When FeTe in Fm-3m is calculated with r2SCAN+SOC (remark: not the ground state), the total magnetic moment per atom is 1.76 μ_B/atom.
When cubic CoFeSiTa in F-43m, no. 216 is calculated with LDA, the total magnetic moment per atom is 0.50 μ_B/atom.
When Ca2MgCo2 in Immm is calculated with PBEsol, the total magnetic moment per atom is 0.29 μ_B/atom.
We ran PBEsol+SOC on monoclinic C₂FeN₂Se₂ in C2/m, no. 12 (remark: not the ground state) and found that its total magnetic moment per atom is 0.57 μ_B/atom.
We ran vdW-DF-C09 on Cr3FeAl4 in P4/mmm (remark: not the ground state) and found that its total magnetic moment per atom is 1.07 μ_B/atom.
We ran LDA (VWN) on MnTe2 in P-3m1 and found that its total magnetic moment per atom is 1.00 μ_B/atom.
We ran r2SCAN on Ba2MnZn2P2O2 in I4/mmm (on the lattice of Ba2MnZn2As2O2) and found that its total magnetic moment per atom is 0.54 μ_B/atom.
When trigonal CrRh₉Ta₂ in P-3m1, no. 164 is calculated with r2SCAN, the total magnetic moment per atom is 0.17 μ_B/atom.
We ran optB86b-vdW on orthorhombic IrMnNiTa in Pmmm, no. 47 and found that its total magnetic moment per atom is 0.62 μ_B/atom.
When tetragonal BaCo₂Sb₂ in I4/mmm, no. 139 is calculated with HISS (remark: doubtful: it relaxed to a cell whose proportions differ from the given one's by over 8%), the total magnetic moment per atom is 0.77 μ_B/atom.
When trigonal Cl₆CrCsNa in P312, no. 149 is calculated with HSE06, the total magnetic moment per atom is 0.22 μ_B/atom.
We ran vdW-DF-cx on monoclinic HfPtS₈V₂ in C2/m, no. 12 (on the lattice of HfSn2PtS8) and found that its total magnetic moment per atom is 0.17 μ_B/atom.
When Sc3MnIn2 in P4/mmm is calculated with PBEsol, the total magnetic moment per atom is 0.15 μ_B/atom.
We ran PBEsol+SOC on orthorhombic Pd₄TaTiZn₂ in Cmmm, no. 65 and found that its total magnetic moment per atom is 0.07 μ_B/atom.
When Co3V2O8 in P-1 is calculated with HSE06, the total magnetic moment per atom is 0.69 μ_B/atom.
We ran r2SCAN+rVV10 on trigonal ClFeO₆Rb in P312, no. 149 and found that its total magnetic moment per atom is 0.22 μ_B/atom.